First-principles data

Task: estimate the r2SCAN+rVV10 result for the reaction O-H* + MoO2Cl2 → O-MoO2Cl* + HCl at a full inhibitor layer of benzoic acid (bound by PhCOOH + OH* → C7H5O2* + H2O; 3.4 per nm²) on non-crystalline SiO2 with 4.1 surface OH groups per square nanometer (1.45 nm² periodic slab model) (remark: one patch of a glass that a learned potential made; the slab has a lower form).
Answer: reacting H···Cl separation at the transition state 1.38 Å, reacting Mo···O separation at the transition state 2.03 Å, reacting O···H separation at the transition state 1.47 Å and reacting Mo···Cl separation at the transition state 2.72 Å